The recoil ejection of F from the surface of Si(100)-(2×1), with one Cl on each dimer atom, then modified (Cl replaced by F: 1.7 per nm²) (kick along the outward normal to the F atom, which has 1 F-Si bond to the surface and lies 0.44 Å below the highest atom, 1.18 nm² cell at 0 K, one trajectory after a recoil of 6.889 eV) was studied in r2SCAN molecular dynamics, where its local magnetic moment in the atomic spheres of the F at 6.74 fs equals 0.00 Bohr magnetons, its local magnetic moment in the atomic spheres of the F at 14.89 fs equals 0.00 Bohr magnetons, its local magnetic moment in the atomic spheres of the F at 25.29 fs equals 0.32 Bohr magnetons, its local magnetic moment in the atomic spheres of the F at 36.22 fs equals 0.48 Bohr magnetons, its local magnetic moment in the atomic spheres of the F at 52.19 fs equals 0.55 Bohr magnetons and its local magnetic moment in the atomic spheres of the F at 70.47 fs equals 0.59 Bohr magnetons.